According to r2SCAN + T-matrix, interstitial Ni in wurtzite gallium(III) nitride in #186 (charge state +2, 2 unpaired electrons) (remark: not checked against measurements; the defect's scattering is probably a little low; a charged defect's resonance can depend on the cell's size; leaves out scattering by the defect's spin or reorientation) has a frequency of the lowest phonon-scattering resonance, sharp or broad, determined from scattering phase shifts of 3.4 THz. According to rev-vdW-DF2, the reaction Zr(N(CH3)2)2* → Zr(N(CH3)2)* + N(CH3)2* on Al-terminated D023-ZrAl3(110) (remark: this method missed its lab check; a much lower path may exist; no saddle was found on the path) has a top of the proposed energy profile, referenced to the adsorbed reactant of 1.03 eV. According to BEEF-vdW on rev-vdW-DF2 geometries, an ordered monolayer of the carboxylic acid C3H6O2 (R-COOH → RCOO* + H*, R = ethyl, H* on a surface anion) on bare rutile SnO2(110) (3.11 molecules per nm², 2 per cell) (remark: not checked against measurements; sensitive to the slab's thickness) has a per-molecule reaction energy ΔE_r (from the uncoated surface and gaseous reactant, ΔE_r < 0 favorable) of -2.10 eV. According to rev-vdW-DF2, CH2CH on Al/Cu-terminated η2-CuAl(001) (axis setting b < c < a) has a Bader charge on the adsorbate (net) of -1.89 e, a change in work function due to adsorption of one adsorbate per 1.23 nm² of 0.19 eV and an ω_max of the adsorbate (harmonic) of 2910 cm-1.